Calculated properties

crystal	space group	system	theory	remark	result	expt.
Ni2AgIn4	R-3m	-	optB88-vdW	doubtful: it includes the strain energy of another functional's geometry	formation energy per atom -0.05 eV/atom	-
rhombohedral Pb₃STe₃Zn	R3m, No. 160	-	EV93	-	193 nm extinction coefficient 1.802; directionally averaged long-wavelength refractive index 2.772	-
cubic Au₂MnSn	Fm3̄m, No. 225	uniaxially strained by -0.75% along [111]	MS2	-	cell volume per atom 18.0 Å³/atom	-
orthorhombic As₃Cd₂CsMg₂	Pmmm, No. 47	-	r²SCAN	-	directionally averaged hole effective mass (harmonic mean) 0.339 m0; VRH shear modulus G 18.78 GPa; polycrystalline Young's modulus (Hill) 46.74 GPa; structural energy difference relative to the P4̄m2 form -1.01 meV per atom; ν_VRH 0.244	-
C6H9N3O2	P21	-	AK13	doubtful	m_e* 4.49 m0	-
CaAgZnSi2	F222	F222 order	r2SCAN+SOC	-	cell volume per atom 18.4 Å³/atom	-
monoclinic MgMnO₈W₂	P2, No. 3	parallel spins	HSE06	-	theoretical band gap E_g 2.61 eV	-
alpha-cristobalite GeO₂	-	-	GGA-PBEsol	-	D_calc 3.899 g/cm3; avg. NN distance r_NN 1.753 angstrom; a-axis length 4.981 angstrom; c-axis length 7.185 angstrom; mean distance d_avg of the 4 nearest atoms from the Ge site 1.754 angstrom	a = 4.99, c = 7.06 Å (α-cristobalite type); GeO2 (phase not stated): density 4.228 g/cm³ (given as specific gravity)
VFe5S8	Pm	-	GGA-PBEsol	-	cell volume per atom 14.9 Å³/atom	-
Ca2PbCl6	P-31m	-0.75% biaxial strain in the (0001) plane	HSE06+D3	-	theoretical band gap E_g 5.12 eV	-
Zr2SeS	Ama2	-	GGA-PBEsol	-	D_calc 6.599 g/cm3; avg. NN distance r_NN 2.628 angstrom; a-axis length 7.218 angstrom; cell length b 7.262 angstrom; c-axis length 11.27 angstrom	-
rhombohedral ordered Cd₀.₆Mg₀.₄Te	R3m, No. 160	+1.6% (0001) biaxial strain	PET-OMAD-S (machine-learned potential)	-	energy difference ΔE with respect to the unstrained lattice 3.455 meV per atom; mean biaxial stress (tension positive) 1.022 GPa	-